When Cu4RbCsAs2 [#25] is calculated with PBEsol, the formation energy is -0.14 eV per atom. When IrY3 [#63] is calculated with HSE06, the near-Fermi-level density of states (DOS, window half-width ≈ 0.2 eV) is 0.747 states/eV per atom. We ran r2SCAN on SnHgAg2S2Se2 [#8] (remark: doubtful) and found that its absorption index k at 589 nm is 0.821. When CrMgRbBr6 [#149] is calculated with LDA, the total magnetic moment per atom is 0.33 μB per atom. We ran r2SCAN on AlGaCo2Mn2Ti2 [#115] (remark: doubtful) and found that its polycrystalline longitudinal sound velocity is 5.565 km/s, its polycrystalline shear wave velocity is 2.953 km/s and its Debye characteristic temperature from elastic data is 412.2 K. When HfAgScS4 [#74] ([010] axis strained uniaxially by -2%) is calculated with PET-OMAD-S (machine-learned potential), the cell volume per atom is 21.0 Å3/atom. We ran LDA on PtIr2Zr [#123] and found that its near-Fermi-level density of states (DOS, window half-width ≈ 0.2 eV) is 0.461 states/eV per atom and its mean magnitude of the group velocity on the Fermi surface is 5.992 10⁵ m/s. When ZrS5 [#63] is calculated with r2SCAN+D3(BJ), the mass density is 3.136 g/cm³, the mean NN distance is 2.305 angstrom, the unit-cell parameter a is 3.504 angstrom, the cell length b is 13.14 angstrom, the cell length c is 11.57 angstrom and the mean distance between the zirconium site and the 8 closest atoms is 2.596 angstrom. We ran PBEsol on Co6SiGe3 [#8] (-3.6% strain along the [001] axis, no transverse cell relaxation) and found that its near-Fermi-level density of states (DOS, window half-width ≈ 0.2 eV) is 0.419 states/eV per atom, its elastic strain energy is 17.45 meV atom⁻¹ and its uniaxial stress (tension positive) is -13.30 GPa. We ran r2SCAN on Ga3AlP2As2 [#8] and found that its mass density is 4.323 g/cm³, its mean NN distance is 2.386 angstrom, its unit-cell parameter a is 13.05 angstrom, its cell length b is 3.933 angstrom, its cell length c is 6.810 angstrom and its angle between the a and c axes of the conventional cell is 100.0 deg. We ran r2SCAN on AlGaSTeSe [#1] ((100)-plane biaxial strain: -1%) and found that its distance from Ga to its farthest first-shell neighbor is 2.655 angstrom and its out-of-plane strain ε_⊥ for the (100) orientation is 0.351 %. When Cu2ZnSiS2Se2 [Fmm2] (at 4 GPa) is calculated with MS2, the directionally averaged hole effective mass (harmonic mean) is 0.481 m_0.